Sc$_7$GaN$_8$ (R$\bar{3}$m, No. 166); r²SCAN; ρ$_{calc}$ 4.597 g/cm^3; average nearest-neighbour interatomic distance 2.233 angstrom; unit cell dimension a 3.172 angstrom; c-axis lattice parameter 61.73 angstrom; average nearest-neighbor distance at the 6-coordinate Ga site 2.178 angstrom